{"compound": "the gas-phase dissociative electron attachment e⁻ + CuCp(OH2) → Cu(OH2) + Cp⁻", "method": "B2GP-PLYP-D3(BJ)//ωB97X-D3(BJ)", "remark": "not checked against measurements", "0 K thermochemical threshold energy [eV]": 1.24}
{"compound": "bond-breaking step that turns adsorbed CH3C(CH2)NC into adsorbed CH2C(CH2)NC plus hydrogen adatom on Ni/Si-terminated NiSi(111)", "method": "rev-vdW-DF2", "remark": "not checked against measurements; the surface itself rearranges", "reaction energy at infinite separation of the adsorbed species [eV]": 0.11}